Simulation summary

With CCSD(T)//ωB97X-D3(BJ), we obtain for the electron-attachment-induced cleavage of vapor-phase GeH₂(SiH₃) into neutral GeH(SiH₃) and the atomic hydrogen anion (remark: not checked against measurements) a minimum energy thermochemically required for the reaction at 0 K of 1.85 eV.

With ωB97M-V//ωB97X-D3(BJ), we obtain for the gas-phase dissociative ionization e⁻ + AlCl2(OSiMe3) → AlCl(OSiMe3)⁺ (rearranged) + Cl + 2 e⁻ (remark: not checked against measurements) a minimum energy thermochemically required for the reaction at 0 K of 11.73 eV.

With B2GP-PLYP-D3(BJ)//ωB97X-D3(BJ), we obtain for the gas-phase electron-impact dissociative ionization HfClBr₂ + e⁻ → Cl⁺ + HfBr₂ + 2e⁻ (remark: not checked against measurements) a minimum energy thermochemically required for the reaction at 0 K of 18.09 eV.

Calculations on the gas-phase dissociative ionization e⁻ + Hf(NMe2) → Hf⁺ + NMe2 + 2 e⁻ with r2SCAN-D4//ωB97X-D3(BJ) (remark: not checked against measurements; an atom's spin-orbit lowering may be too small) yield a minimum energy thermochemically required for the reaction at 0 K of 10.39 eV.

With PBE0-D3(BJ)//ωB97X-D3(BJ), we obtain for the gas-phase dissociative electron attachment e⁻ + SiMe3(OPh) → SiMe2(OPh)⁻ + CH3 (remark: not checked against measurements) a minimum energy thermochemically required for the reaction at 0 K of 2.59 eV.

Calculations on the gas-phase dissociative electron attachment e⁻ + Ru(acac)(cod) → Ru(acac)⁻ + cod (acac: acetylacetonato, cod: 1,5-cyclooctadiene) with PBE0-D3(BJ)//ωB97X-D3(BJ) (remark: not checked against measurements) yield a minimum energy thermochemically required for the reaction at 0 K of 3.25 eV.

With r2SCAN-D4//ωB97X-D3(BJ), we obtain for the gas-phase electron-impact dissociative ionization InCl₂(PH₃) + e⁻ → PH₃⁺ + InCl₂ + 2e⁻ (remark: not checked against measurements) a minimum energy thermochemically required for the reaction at 0 K of 10.15 eV.

With PBE0-D3(BJ)//ωB97X-D3(BJ), we obtain for the gas-phase dissociative electron attachment e⁻ + SiH2(tBu) → SiH(tBu)⁻ + H (remark: not checked against measurements) a minimum energy thermochemically required for the reaction at 0 K of 1.94 eV.

With B2GP-PLYP-D3(BJ)//ωB97X-D3(BJ), we obtain for the S⁺ + Sc + 2e⁻ channel in the electron ionization of gas-phase ScS (remark: not checked against measurements) a minimum energy thermochemically required for the reaction at 0 K of 15.11 eV.

With CCSD(T)//ωB97X-D3(BJ), we obtain for the electron-attachment-induced cleavage of vapor-phase GeOCl into neutral GeO and the atomic chlorine anion (remark: not checked against measurements) a minimum energy thermochemically required for the reaction at 0 K of -2.28 eV.

With CCSD(T)//ωB97X-D3(BJ), we obtain for the gas-phase ion-pair formation e⁻ + HfBr(NMe2) → HfBr⁺ + NMe2⁻ + e⁻ (remark: not checked against measurements; the spin-orbit correction may lower a closed shell slightly too much) a minimum energy thermochemically required for the reaction at 0 K of 10.71 eV.

Calculations on the gas-phase ion-pair formation e⁻ + Zr(OMe)3 → Zr(OMe)2⁺ + OCH3⁻ + e⁻ with PBE0-D3(BJ)//ωB97X-D3(BJ) (remark: not checked against measurements) yield a minimum energy thermochemically required for the reaction at 0 K of 9.34 eV.

With PBE0-D3(BJ)//ωB97X-D3(BJ), we obtain for the gas-phase dissociative electron attachment e⁻ + isoprene → CH2CHC(CH2)2 + H⁻ (parent molecule: 2-methyl-1,3-butadiene) (remark: not checked against measurements) a minimum energy thermochemically required for the reaction at 0 K of 3.08 eV.

With B2GP-PLYP-D3(BJ)//ωB97X-D3(BJ), we obtain for the gas-phase dissociative ionization e⁻ + Fe(CO)4(CNMe) → Fe(CO)3(CNMe) + CO⁺ + 2 e⁻ (CNMe: methyl isocyanide) (remark: this method's mean absolute error is over its lab check's limit; the double hybrid and the other functionals disagree; a ground state's spin is unsure; spin-contaminated) a minimum energy thermochemically required for the reaction at 0 K of 17.81 eV.

With PBE0-D3(BJ)//ωB97X-D3(BJ), we obtain for the gas-phase dissociative electron attachment e⁻ + Co(EtCp) → Co + EtCp⁻ (remark: not checked against measurements) a minimum energy thermochemically required for the reaction at 0 K of 1.08 eV.

Calculations on the electron-attachment-induced cleavage of vapor-phase GeHF₃ into neutral GeF₃ and the atomic hydrogen anion with r2SCAN-D4//ωB97X-D3(BJ) (remark: not checked against measurements) yield a minimum energy thermochemically required for the reaction at 0 K of 2.78 eV.